DFT results

A pair made of Ga on the Si site and B on the Si site in 4H-SiC (global-minimum configuration found for each charge state) was studied in r2SCAN (remark: the pair may not be bound; not checked against measurements), where its relaxation volume (charge -2, Fermi level at the valence band top) equals -1.6 Å³, its relaxation volume (charge -2, Fermi level at the conduction band bottom) equals -2.3 Å³, its slope of the formation energy with tensile biaxial strain in the (001) plane (charge -2, Fermi level at the valence band top) equals 108 meV/%, its slope of the formation energy with tensile strain under uniaxial stress along [100] (charge -2, Fermi level at the valence band top, minimum over orientations) equals 38 meV/% and its slope of the formation energy with tensile strain under uniaxial stress along [100] (charge -2, Fermi level at the valence band top, maximum over orientations) equals 49 meV/%.

solid Mo(C5H5)(allyl)(CO)2 (disordered molecular solid treated as ordered, P21/c symmetry, primitive cell of 8 formula units, packing assumed from the corresponding chromium compound) was studied in PBE0-D4//rev-vdW-DF2 (remark: the same calculation in rev-vdW-DF2 missed its lab check on differences between like compounds; melting and decomposition are ignored; this method overstates metal-organics' vapor pressures, on average over tenfold), where its log10 of the vapor pressure in Pa (25 °C) equals 1.4, its log10 of the vapor pressure in Pa (75 °C) equals 3.4, its log10 of the vapor pressure in Pa (125 °C) equals 4.9 and its sublimation temperature at a vapor pressure of 1 Torr equals 314 K.

Within LC-ωPBE-D3(BJ)/SMD//B3LYP-D4 with no outer waters, the aqueous conversion of [Sr(C3H3O4)(H2O)6]⁺ (dodecahedral, singlet, ligand bound by 2 carboxyl O, protonated at carboxyl O) to [Sr(C3H3O4)(H2O)5]⁺ (pentagonal bipyramidal, singlet, ligand bound by 2 carboxyl O, protonated at carboxyl O) (balanced by liquid water; ligand, in any protonation state: malonate) (remark: not checked against measurements) is found to have a standard Gibbs energy change at 25 °C of 1.8 kJ/mol.

The band of the O-H stretch of OH bonded to Ga and In (one mode per cell) at the reacting site before the step O-H* + Si(OEt)4 → O-Si(OEt)3* + EtOH on amorphous InGaZnO4 slab bearing 6.9 OH per square nanometer of surface (lateral cell size 1.2 nm²) was studied in PBEsol (remark: not checked against measurements; one small patch, and a learned potential made the glass; rough, from few k-points), where its infrared intensity (per cell, summed over both in-plane directions) equals 37 km/mol.